Computed values

## amorphous mixed oxide of indium, gallium and zinc in the atomic proportions 2:2:1, O atom (bonded to 2 Ga and 1 Zn; 3.13 Å from the defect) at interstitial H (charge -1; as a hydroxyl; nearest metals Zn at 2.4 Å, Ga at 2.5 Å, In at 2.5 Å, In at 3.0 Å and Ga at 3.2 Å)
r²SCAN results
remark: such values missed their lab check; a learned potential made the glass; it may ionize in a larger cell; metals trap two of the electrons, and in HSE06 such forms are almost never as stable as charge +1
¹⁷O quadrupolar coupling constant C_Q: 5.65 MHz
asymmetry parameter of the nuclear quadrupole interaction: 0.61

## amorphous InGaZnO4, O atom (bonded to 1 In, 2 Ga and 1 Zn; 2.57 Å from the defect) at interstitial H (charge -1; as H on metal; nearest metals Zn at 1.6 Å, Zn at 1.7 Å, Ga at 2.5 Å, Ga at 2.8 Å and In at 3.5 Å)
LAK on r2SCAN geometries results
remark: such values missed their lab check; a learned potential made the glass; usually not the lowest form at this charge; includes a lasting rearrangement of the glass
¹⁷O quadrupolar coupling constant C_Q: 2.52 MHz

## amorphous In-Zn oxide (In:Zn = 2:1), O atom (bonded to 3 In and 1 Zn at 1.91 to 2.27 Å), defect-free, quenched sample 2
r²SCAN results
remark: such values missed their lab check; a learned potential made the glass
¹⁷O quadrupolar coupling constant C_Q: -1.79 MHz
asymmetry parameter of the nuclear quadrupole interaction: 0.64

## amorphous mixed oxide of indium, gallium and zinc in the atomic proportions 1:3:2, O atom (bonded to 3 Ga; to 3 Ga and 1 Zn without the defect; 2.71 Å from the defect) at an O vacancy holding one H (charge -1; as H on metal; the missing O was bonded to 3 Ga and 1 Zn; nearest metals Ga at 2.0 Å, Ga at 2.2 Å, Ga at 2.4 Å, Zn at 2.4 Å and Ga at 3.0 Å)
LAK on r2SCAN geometries results
remark: such values missed their lab check; a learned potential made the glass; it may ionize in a larger cell; metals trap two of the electrons, and in HSE06 such forms are almost never as stable as charge +1; includes a lasting rearrangement of the glass; the sign means little, as η is near 1
¹⁷O quadrupolar coupling constant C_Q: -3.35 MHz

## indium gallium oxide (amorphous, 1 In per 1 Ga), O atom (bonded to 2 In and 1 Ga; 3.34 Å from the defect) at an O vacancy (charge +2; the missing O was bonded to 2 In and 1 Ga; nearest metals In at 2.1 Å, In at 2.4 Å, Ga at 2.6 Å, Ga at 3.6 Å and In at 3.7 Å)
LAK on r2SCAN geometries results
remark: such values missed their lab check; a learned potential made the glass; includes a lasting rearrangement of the glass
¹⁷O quadrupolar coupling constant C_Q: 3.67 MHz

## amorphous mixed oxide of indium, gallium and zinc in the atomic proportions 3:1:2, O atom (bonded to 4 In at 2.15 to 2.25 Å), quenched structure 1, no defects
LAK on r2SCAN geometries results
remark: such values missed their lab check; a learned potential made the glass
¹⁷O quadrupolar coupling constant C_Q: -2.82 MHz

## gallium zinc oxide (amorphous, 2 Ga per 1 Zn), O atom (bonded to 2 Ga and 2 Zn; to 1 Ga and 2 Zn without the defect; 3.93 Å from the defect) at interstitial H (charge -1; as H on metal; nearest metals Zn at 1.7 Å, Zn at 1.8 Å, Zn at 1.9 Å, Ga at 3.1 Å and Ga at 3.5 Å)
r²SCAN results
remark: such values missed their lab check; a learned potential made the glass; usually not the lowest form at this charge; includes a lasting rearrangement of the glass
¹⁷O quadrupolar coupling constant C_Q: 2.92 MHz
asymmetry parameter of the nuclear quadrupole interaction: 0.21

## indium gallium oxide (amorphous, 2 In per 1 Ga), O atom (bonded to 3 In and 1 Ga; 3.15 Å from the defect) at an O vacancy (charge +2; the missing O was bonded to 1 In and 2 Ga; nearest metals Ga at 2.3 Å, Ga at 2.4 Å, In at 2.4 Å, Ga at 3.1 Å and Ga at 3.1 Å)
r²SCAN results
remark: such values missed their lab check; a learned potential made the glass; the structure isn't a minimum in HSE06; includes a lasting rearrangement of the glass
¹⁷O quadrupolar coupling constant C_Q: 2.24 MHz
asymmetry parameter of the nuclear quadrupole interaction: 0.80

## amorphous In-Ga-Zn oxide (In:Ga:Zn = 2:1:2), O atom (bonded to 3 In and 1 Zn; 3.23 Å from the defect) at interstitial H (charge +1; as a hydroxyl; nearest metals Zn at 2.5 Å, Zn at 2.6 Å, In at 2.8 Å, Zn at 2.9 Å and Zn at 3.0 Å)
r²SCAN results
remark: such values missed their lab check; a learned potential made the glass
¹⁷O quadrupolar coupling constant C_Q: -0.89 MHz
asymmetry parameter of the nuclear quadrupole interaction: 0.87

## amorphous mixed oxide of indium, gallium and zinc in the atomic proportions 1:3:6, O atom (bonded to 1 Ga and 2 Zn; 3.05 Å from the defect) at an O vacancy (charge +2; the missing O was bonded to 1 Ga and 3 Zn; nearest metals Zn at 1.9 Å, Zn at 2.4 Å, Ga at 2.8 Å, Zn at 3.0 Å and Zn at 3.1 Å)
HSE06 on r2SCAN geometries results
remark: such values missed their lab check; a learned potential made the glass
¹⁷O quadrupolar coupling constant C_Q: 6.19 MHz

## amorphous Ga2O3, O atom (bonded to 4 Ga at 1.94 to 2.13 Å), quenched structure 4, no defects
LAK on r2SCAN geometries results
remark: such values missed their lab check; a learned potential made the glass
¹⁷O quadrupolar coupling constant C_Q: -2.98 MHz

## amorphous mixed oxide of indium, gallium and zinc in the atomic proportions 4:1:1, O atom (bonded to 4 In; 2.87 Å from the defect) at an O vacancy (charge +2; the missing O was bonded to 3 In and 1 Zn; nearest metals Zn at 2.1 Å, In at 2.4 Å, In at 2.7 Å, In at 2.8 Å and Ga at 3.2 Å)
r²SCAN results
remark: such values missed their lab check; a learned potential made the glass; includes a lasting rearrangement of the glass
¹⁷O quadrupolar coupling constant C_Q: -2.90 MHz
asymmetry parameter of the nuclear quadrupole interaction: 0.80

## gallium zinc oxide (amorphous, 1 Ga per 5 Zn), O atom (bonded to 4 Zn; 2.92 Å from the defect) at an O vacancy holding one H (charge -1; as H on metal; the missing O was bonded to 4 Zn; nearest metals Zn at 1.4 Å, Zn at 1.6 Å, Zn at 1.8 Å, Zn at 2.2 Å and Zn at 3.6 Å)
HSE06 on r2SCAN geometries results
remark: such values missed their lab check; a learned potential made the glass; metals trap two of the electrons, and in HSE06 such forms are almost never as stable as charge +1
¹⁷O quadrupolar coupling constant C_Q: -1.93 MHz

## indium zinc oxide (amorphous, 1 In per 1 Zn), O atom (bonded to 1 In and 3 Zn at 1.93 to 2.24 Å), quenched structure 2, no defects
LAK on r2SCAN geometries results
remark: such values missed their lab check; a learned potential made the glass
¹⁷O quadrupolar coupling constant C_Q: 1.43 MHz

## amorphous mixed oxide of indium, gallium and zinc in the atomic proportions 3:1:1, O atom (bonded to 1 In, 1 Ga and 2 Zn; 2.74 Å from the defect) at interstitial H (charge -1; as H on metal; nearest metals In at 1.9 Å, In at 1.9 Å, Ga at 2.7 Å, Zn at 3.0 Å and Zn at 3.0 Å)
LAK on r2SCAN geometries results
remark: such values missed their lab check; a learned potential made the glass; usually not the lowest form at this charge; includes a lasting rearrangement of the glass
¹⁷O quadrupolar coupling constant C_Q: -2.28 MHz

## amorphous In-Ga-Zn oxide (In:Ga:Zn = 2:1:3), O atom (bonded to 2 In and 2 Zn; to 1 In and 3 Zn without the defect; 2.83 Å from the defect) at interstitial H (charge -1; as a hydroxyl; nearest metals Zn at 2.3 Å, Zn at 2.4 Å, Zn at 2.5 Å, In at 2.5 Å and Zn at 2.7 Å)
HSE06 on r2SCAN geometries results
remark: such values missed their lab check; a learned potential made the glass; it may ionize in a larger cell; metals trap two of the electrons, and in HSE06 such forms are almost never as stable as charge +1; includes a lasting rearrangement of the glass
¹⁷O quadrupolar coupling constant C_Q: -2.75 MHz